Simulation summary

Task: estimate the r2SCAN+rVV10 result for the band of the wag of CH2 bonded to C and Ru (mixed with the bend of CH bonded to two C and Pt; one mode per cell) at the reacting site after the step Pt(MeCp)Me3 → C9H15Pt* + H* (Pt(MeCp)Me3 dissociates at a C-H bond of the ring's methyl) on O/Ru(0001) at θ = 1/4 ML, hcp hollow sites, (2×2) (cell area 1.0 nm²) (remark: the product may have lower forms).
Answer: portion of the band attributable to the stated motion 57 %

Task: estimate the r2SCAN+rVV10 result for the band of the Hf-O stretch of OH bonded to two Hf (mixed with the bend of OH bonded to two Hf; 2 modes per cell) at the reacting site after the step O-H* + TaCl5 → O-TaCl4* + HCl on hydroxylated monoclinic HfO2(-111), with 2.3 terminal OH and 2.3 bridging OH per nm² (1.3 nm² cell) (remark: the product may have lower forms; less sure, as it couples to atoms that were held).
Answer: portion of the band attributable to the stated motion 70 %

Q: What does r2SCAN+rVV10 give for the band of the rock of NH2 bonded to Hf and Si (mixed with the twist of NH2 bonded to Hf and Si; one mode per cell) at the reacting site after the step N-H* + Hf(NEtMe)4 → N-Hf(NEtMe)3* + HNEtMe on Si(100)-(2×1) with 0.5 ML NH2 and 0.5 ML H (one of each on every dimer, NH2 all on one side of the row) (cell area 1.2 nm²) (remark: the product may have lower forms)?
A: The portion of the band attributable to the stated motion is 67 %.

Task: estimate the r2SCAN+rVV10 result for the band of the bend of OH bonded to Si (mixed with the bend of CH bonded to two C and Ru; the 2nd highest in wavenumber of 3 such; one mode per cell) at the reacting site before the step O-Ru(C5H5)(CO)2* + H2O → O-Ru(OH)(CO)2* + CpH (earlier: RuCpEt(CO)2 binds at O-H and loses Et as C2H6) on α-cristobalite SiO2(101) surface with 4.9 single silanol groups per nm² (cell area 1.6 nm²).
Answer: portion of the band attributable to the stated motion 60 %

Task: estimate the r2SCAN+rVV10 result for the band of the bend of OH bonded to two Al and Hf (the lower in wavenumber of 2 such; one mode per cell) at the reacting site after the step O-H* + O-Hf(OH)3* → (O)2Hf(OH)2* + H2O (earlier: HfCl4 binds at O-H and loses Cl as HCl, then H2O replaces the grafted group's Cl with OH, releasing HCl (three times)) on hydroxylated α-Al2O3(0001) surface with 15.3 bridging OH groups per nm² (cell area 1.4 nm²) (remark: the product may have lower forms).
Answer: portion of the band attributable to the stated motion 66 %

Task: estimate the r2SCAN+rVV10 result for the band of the bend of OH bonded to three La (the lower in wavenumber of 2 such; 5 modes per cell) at the reacting site after the step O-H* + MoO2Cl2 → O-MoO2Cl* + HCl on La2O3(0001) (hexagonal, hydroxylated, 10.0 OH/nm²) (cell area 1.2 nm²) (remark: one of several forms of this termination; the product may have lower forms).
Answer: portion of the band attributable to the stated motion 72 %

Task: estimate the r2SCAN+rVV10 result for the band of the skeletal bend at Al bonded to two Cl and two O (mixed with the Al-Cl stretch of Cl bonded to Al and In; Zn-O stretch of O bonded to Al and two Zn; one mode per cell) at the reacting site before the step O-AlCl2* + H2O → O-AlCl(OH)* + HCl (earlier: AlCl3 monomer binds at O-H and loses Cl as HCl) on a-InGaZnO4 surface at a coverage of 6.9 OH/nm² (cell area 1.2 nm²) (remark: one small patch, and a learned potential made the glass; less sure, as it couples to atoms that were held).
Answer: portion of the band attributable to the stated motion 26 %

Q: What does r2SCAN+rVV10 give for the band of the in-plane vibration of H bonded to three W (the lower in wavenumber of 2 such; 2 modes per cell) at the reacting site after the step aniline → NHPh* + H* (aniline dissociates at a bond to H) on bare (110)-oriented W (cell area 1.1 nm²) (remark: the product may have lower forms)?
A: The portion of the band attributable to the stated motion is 42 %.

Q: What does r2SCAN+rVV10 give for the band of the twist of NH2 bonded to Hf and Si (mixed with the rock of NH2 bonded to Hf and Si; the lower in wavenumber of 2 such; one mode per cell) at the reacting site after the step N-H* + N-Hf(NH2)3* → (N)2Hf(NH2)2* + NH3 (earlier: HfCl4 binds at N-H and loses Cl as HCl, then NH3 replaces the grafted group's Cl with NH2, releasing HCl (three times)) on β-Si3N4(0001) with NH2 and NH coverages of 6.0 and 6.0 nm⁻² (cell area 1.5 nm²) (remark: the product may have lower forms)?
A: The portion of the band attributable to the stated motion is 24 %.

Task: estimate the r2SCAN+rVV10 result for the band of the skeletal bend at Si bonded to three F and Mo (mixed with the Mo-F stretch of F bonded to Mo and Si; the lower in wavenumber of 2 such; one mode per cell) at the reacting site before the step F* + SiF3* → SiF4 (earlier: SiF4 dissociates at its bond to F) on bare (110)-oriented Mo (cell area 1.1 nm²).
Answer: portion of the band attributable to the stated motion 53 %

Task: estimate the r2SCAN+rVV10 result for the band of the twist of SiH2 bonded to C and Ge (mixed with the rock of CH3 bonded to Si; one mode per cell) at the reacting site after the step SiH3CH3(g) → SiH2CH3* + H* (at the two atoms of one dimer (bare Ge and bare Ge)) on clean Ge(001)-2×1 (2.6 nm² cell) (remark: the product may have lower forms).
Answer: portion of the band attributable to the stated motion 73 %

Task: estimate the r2SCAN+rVV10 result for the band of the rock of CH3 bonded to Al (mixed with the Al-C stretch of CH3 bonded to Al; 2 modes per cell) at the reacting site before the step Cl* + AlMe2* → AlMe2Cl (earlier: AlMe2Cl monomer dissociates at its bond to Cl) on bare (111)-oriented Rh (cell area 1.0 nm²).
Answer: portion of the band attributable to the stated motion 68 %

Task: estimate the r2SCAN+rVV10 result for the band of the rock of NH2 bonded to Al (mixed with the Al-N stretch of NH2 bonded to Al; 2 modes per cell) at the reacting site after the step N-H* + MoO2Cl2 → N-MoO2Cl* + HCl on AlN(10-10) fully covered with Al–NH2 and N–H groups (one adsorbate per top-layer Al or N) (cell area 0.9 nm²) (remark: the product may have lower forms).
Answer: portion of the band attributable to the stated motion 63 %